Simulation summary

optB86b-vdW run on cobalt monogermanide (CoGe) (Pnma) (remark: doubtful: it includes the strain energy of another functional's geometry) finished: formation enthalpy = -0.22 eV per atom
rVV10 run on WMoS2Te2 (Pm) finished: calculated bandgap = 0.46 eV
SG4 run on ruthenium diselenide (RuSe2) (C2/m) finished: mean density of states in a window of roughly ±0.4 eV centred on EF = 0.413 states/eV per atom
HSE06 run on TiRu2Pt2Al3 (P4mm), Ni(Ru) defect (next to 4 Al, 1 Pt, 5 Ru and 4 Ti), 1 out of 8 finished: mean density of states in a window of roughly ±0.4 eV centred on EF = 0.213 states/eV per atom